First-principles data

WPd4 in R-3m was studied in r²SCAN, where its electrons per atom (filled shells, W 5d) equals 4.8, its band centre from the Fermi level (filled shells, W 5d) equals -3.10 eV, its electrons per atom (filled shells, Pd 4d) equals 9.2 and its band centre from the Fermi level (filled shells, Pd 4d) equals -2.84 eV.
C12H8FeN2 in P2_1/m was studied in r2SCAN+rVV10, where its electrons per atom (filled shells, C 2p) equals 2.8 and its band centre from the valence band top (filled shells, C 2p) equals -5.25 eV.
Rb2U2SnTe6 in C2/m was studied in r2SCAN+rVV10, where its electrons per atom (filled shells, Rb 4p) equals 6.0, its band centre from the valence band top (filled shells, Rb 4p) equals -11.53 eV, its electrons per atom (filled shells, U 6d) equals 2.4, its electrons per atom (filled shells, U 5f) equals 2.9, its band centre from the valence band top (filled shells, U 5f) equals -0.60 eV and its electrons per atom (filled shells, Sn 5s) equals 1.9.
Within r²SCAN, Ag2Au9Ga in P4/mmm is found to have an electrons per atom (filled shells, Ga 4p) of 2.4 and a band centre from the Fermi level (filled shells, Ga 4p) of -4.44 eV.
Ti6C3O2 in C2/m was studied in r²SCAN, where its electrons per atom (filled shells, Ti 3d) equals 2.7, its band centre from the Fermi level (filled shells, Ti 3d) equals -3.20 eV, its electrons per atom (filled shells, C 2p) equals 3.4, its band centre from the Fermi level (filled shells, C 2p) equals -4.02 eV, its electrons per atom (filled shells, O 2p) equals 5.0 and its band centre from the Fermi level (filled shells, O 2p) equals -7.28 eV.
Within r2SCAN+rVV10, BaSrSn2Bi in Imm2 is found to have an electrons per atom (filled shells, Bi 6s) of 1.8, a band centre from the Fermi level (filled shells, Bi 6s) of -10.60 eV, an electrons per atom (filled shells, Bi 6p) of 4.2 and a band centre from the Fermi level (filled shells, Bi 6p) of -1.76 eV.
Within r²SCAN, RbLa9Ir4O24 in I4/m is found to have an electrons per atom (filled shells, Ir 5d) of 6.3, a band centre from the valence band top (filled shells, Ir 5d) of -4.56 eV, an electrons per atom (filled shells, O 2p) of 4.8 and a band centre from the valence band top (filled shells, O 2p) of -3.45 eV.
Within r²SCAN, Sc3RhAg2 in Cmmm is found to have an electrons per atom (filled shells, Sc 3d) of 1.8, a band centre from the Fermi level (filled shells, Sc 3d) of -2.03 eV, an electrons per atom (filled shells, Rh 4d) of 8.4, a band centre from the Fermi level (filled shells, Rh 4d) of -2.78 eV, an electrons per atom (filled shells, Ag 4d) of 9.7 and a band centre from the Fermi level (filled shells, Ag 4d) of -5.45 eV.
Within r2SCAN+U, Li2NpF8 in I4/mmm is found to have an electrons per atom (filled shells, Np 6d) of 1.3, a band centre from the valence band top (filled shells, Np 6d) of -3.94 eV, an electrons per atom (filled shells, Np 5f) of 3.3, a band centre from the valence band top (filled shells, Np 5f) of -2.13 eV, an electrons per atom (filled shells, F 2p) of 5.4 and a band centre from the valence band top (filled shells, F 2p) of -2.43 eV.
ScCu6Au6 in Immm was studied in r²SCAN, where its electrons per atom (filled shells, Sc 3d) equals 1.7, its band centre from the Fermi level (filled shells, Sc 3d) equals -2.91 eV, its electrons per atom (filled shells, Cu 3d) equals 9.8, its band centre from the Fermi level (filled shells, Cu 3d) equals -2.75 eV, its electrons per atom (filled shells, Au 5d) equals 9.7 and its band centre from the Fermi level (filled shells, Au 5d) equals -4.81 eV.
Within r²SCAN, Ti2C in Pnma is found to have an electrons per atom (filled shells, Ti 3d) of 2.8, a band centre from the Fermi level (filled shells, Ti 3d) of -1.93 eV, an electrons per atom (filled shells, C 2p) of 3.4 and a band centre from the Fermi level (filled shells, C 2p) of -3.45 eV.
Ca2Ni2Sn3 in C2/m was studied in r²SCAN, where its electrons per atom (filled shells, Ni 3d) equals 9.0, its band centre from the Fermi level (filled shells, Ni 3d) equals -1.82 eV, its electrons per atom (filled shells, Sn 5s) equals 1.5, its band centre from the Fermi level (filled shells, Sn 5s) equals -7.68 eV, its electrons per atom (filled shells, Sn 5p) equals 3.2 and its band centre from the Fermi level (filled shells, Sn 5p) equals -3.11 eV.
CaY2Bi2 in P4/mbm was studied in r2SCAN+rVV10, where its electrons per atom (filled shells, Y 4d) equals 2.1, its band centre from the Fermi level (filled shells, Y 4d) equals -2.02 eV, its electrons per atom (filled shells, Bi 6s) equals 1.6, its band centre from the Fermi level (filled shells, Bi 6s) equals -11.23 eV, its electrons per atom (filled shells, Bi 6p) equals 4.0 and its band centre from the Fermi level (filled shells, Bi 6p) equals -2.79 eV.
Within r2SCAN+rVV10, CdCl2 in P-3m1 is found to have an electrons per atom (filled shells, Cd 4d) of 10, a band centre from the valence band top (filled shells, Cd 4d) of -6.32 eV, an electrons per atom (filled shells, Cl 3p) of 5.6 and a band centre from the valence band top (filled shells, Cl 3p) of -1.32 eV.
C3H5N3O8 in Cmc2_1 was studied in r2SCAN+rVV10, where its electrons per atom (filled shells, N 2p) equals 1.9 and its band centre from the valence band top (filled shells, N 2p) equals -7.23 eV.
Within r²SCAN, Ba2BiIrO6 in P-1 is found to have an electrons per atom (filled shells, Ba 5p) of 5.9, a band centre from the valence band top (filled shells, Ba 5p) of -12.19 eV, an electrons per atom (filled shells, Bi 6s) of 1.7, a band centre from the valence band top (filled shells, Bi 6s) of -8.83 eV, an electrons per atom (filled shells, Bi 6p) of 1.2 and a band centre from the valence band top (filled shells, Bi 6p) of -5.39 eV.
Within r²SCAN, Th2N2Te in I4/mmm is found to have an electrons per atom (filled shells, Th 6d) of 1.9, a band centre from the valence band top (filled shells, Th 6d) of -3.08 eV, an electrons per atom (filled shells, Th 5f) of 0.7, a band centre from the valence band top (filled shells, Th 5f) of -1.72 eV, an electrons per atom (filled shells, N 2p) of 3.8 and a band centre from the valence band top (filled shells, N 2p) of -2.23 eV.
SrTiF5 in P2_1/c was studied in r2SCAN+U, where its electrons per atom (filled shells, Ti 3d) equals 1.9, its band centre from the valence band top (filled shells, Ti 3d) equals -3.68 eV, its electrons per atom (filled shells, F 2p) equals 5.7 and its band centre from the valence band top (filled shells, F 2p) equals -5.69 eV.
Within r²SCAN, MgV2Ir3 in P4/mmm is found to have an electrons per atom (filled shells, V 3d) of 3.8, a band centre from the Fermi level (filled shells, V 3d) of -2.56 eV, an electrons per atom (filled shells, Ir 5d) of 8.1 and a band centre from the Fermi level (filled shells, Ir 5d) of -3.33 eV.
Within r²SCAN, NiPd7Pt4 in P-3m1 is found to have an electrons per atom (filled shells, Ni 3d) of 8.6, a band centre from the Fermi level (filled shells, Ni 3d) of -2.28 eV, an electrons per atom (filled shells, Pd 4d) of 9.2, a band centre from the Fermi level (filled shells, Pd 4d) of -2.71 eV, an electrons per atom (filled shells, Pt 5d) of 8.9 and a band centre from the Fermi level (filled shells, Pt 5d) of -3.21 eV.
Within r2SCAN+rVV10, C11H10Cl4N2Pd in P-1 is found to have an electrons per atom (filled shells, N 2p) of 3.5, a band centre from the valence band top (filled shells, N 2p) of -5.42 eV, an electrons per atom (filled shells, H 1s) of 0.7, a band centre from the valence band top (filled shells, H 1s) of -6.22 eV, an electrons per atom (filled shells, Pd 4d) of 8.7 and a band centre from the valence band top (filled shells, Pd 4d) of -1.48 eV.
Sc5CoAu2 in Pbam was studied in r²SCAN, where its electrons per atom (filled shells, Sc 3d) equals 1.9, its band centre from the Fermi level (filled shells, Sc 3d) equals -1.61 eV, its electrons per atom (filled shells, Co 3d) equals 8.0, its band centre from the Fermi level (filled shells, Co 3d) equals -1.75 eV, its electrons per atom (filled shells, Au 5d) equals 9.5 and its band centre from the Fermi level (filled shells, Au 5d) equals -5.26 eV.
C14H16N2O6Zn in P2_1/c was studied in r2SCAN+rVV10, where its electrons per atom (filled shells, N 2p) equals 3.6, its band centre from the valence band top (filled shells, N 2p) equals -4.19 eV, its electrons per atom (filled shells, H 1s) equals 0.6, its band centre from the valence band top (filled shells, H 1s) equals -5.83 eV, its electrons per atom (filled shells, Zn 3d) equals 10 and its band centre from the valence band top (filled shells, Zn 3d) equals -3.95 eV.
BaPdAuBi2 in P21/m was studied in r2SCAN+rVV10, where its electrons per atom (filled shells, Ba 5p) equals 6.0, its band centre from the Fermi level (filled shells, Ba 5p) equals -13.82 eV, its electrons per atom (filled shells, Pd 4d) equals 9.4, its band centre from the Fermi level (filled shells, Pd 4d) equals -3.08 eV, its electrons per atom (filled shells, Au 5d) equals 9.7 and its band centre from the Fermi level (filled shells, Au 5d) equals -4.51 eV.
Within r²SCAN, Ag3GaAl6 in P-3m1 is found to have an electrons per atom (filled shells, Ag 4d) of 9.8, a band centre from the Fermi level (filled shells, Ag 4d) of -5.80 eV, an electrons per atom (filled shells, Ga 4s) of 1.2, a band centre from the Fermi level (filled shells, Ga 4s) of -5.31 eV, an electrons per atom (filled shells, Ga 4p) of 1.9 and a band centre from the Fermi level (filled shells, Ga 4p) of -4.72 eV.
Within r2SCAN+rVV10, C13H13Cl3N2OPt in P-1 is found to have an electrons per atom (filled shells, N 2p) of 3.4, a band centre from the valence band top (filled shells, N 2p) of -5.45 eV, an electrons per atom (filled shells, H 1s) of 0.7, a band centre from the valence band top (filled shells, H 1s) of -5.45 eV, an electrons per atom (filled shells, Pt 5d) of 8.0 and a band centre from the valence band top (filled shells, Pt 5d) of -3.43 eV.
Within r2SCAN+U, TlPuF4 in P4/mmm is found to have an electrons per atom (filled shells, Pu 5f) of 5.2, a band centre from the valence band top (filled shells, Pu 5f) of -0.57 eV, an electrons per atom (filled shells, F 2p) of 5.5 and a band centre from the valence band top (filled shells, F 2p) of -5.21 eV.
Sc4InN3 in P6_3/mmc was studied in r²SCAN, where its electrons per atom (filled shells, N 2p) equals 4.2 and its band centre from the Fermi level (filled shells, N 2p) equals -4.01 eV.
AgCu2TaS4 in I-42m was studied in r²SCAN, where its electrons per atom (filled shells, Ag 4d) equals 9.8, its band centre from the valence band top (filled shells, Ag 4d) equals -3.61 eV, its electrons per atom (filled shells, Cu 3d) equals 9.7, its band centre from the valence band top (filled shells, Cu 3d) equals -1.78 eV, its electrons per atom (filled shells, Ta 5d) equals 3.6 and its electrons per atom (filled shells, S 3p) equals 4.8.
YPdSi3 in P2/m was studied in r²SCAN, where its electrons per atom (filled shells, Y 4d) equals 2.2, its band centre from the Fermi level (filled shells, Y 4d) equals -2.72 eV, its electrons per atom (filled shells, Pd 4d) equals 9.2, its band centre from the Fermi level (filled shells, Pd 4d) equals -4.67 eV, its electrons per atom (filled shells, Si 3p) equals 2.8 and its band centre from the Fermi level (filled shells, Si 3p) equals -3.77 eV.
NaBi2Cl7 in P-1 was studied in r2SCAN+rVV10, where its electrons per atom (filled shells, Bi 6s) equals 2.0, its band centre from the valence band top (filled shells, Bi 6s) equals -8.73 eV, its electrons per atom (filled shells, Bi 6p) equals 1.8, its electrons per atom (filled shells, Cl 3p) equals 5.5 and its band centre from the valence band top (filled shells, Cl 3p) equals -1.51 eV.
ZrRhPdAu in Pmmm was studied in r²SCAN, where its electrons per atom (filled shells, Au 5d) equals 9.5 and its band centre from the Fermi level (filled shells, Au 5d) equals -5.87 eV.